First-principles data

Q: What does PBE+D3(BJ) give for NbW3S8 (#187)?
A: The ΔEf is -0.99 eV/atom.

Experiment gives Ag (Fm-3m) a C11 of 123 GPa, a Poisson's ratio of 0.37 (fcc, 298 K) and a longitudinal speed of sound of 3.6 km/s (approximate).
Task: estimate the PBEsol result for Ag (remark: doubtful).
Answer: C11 143.8 GPa, ν_VRH 0.367 and polycrystalline longitudinal elastic wave velocity vl 3.922 km s⁻¹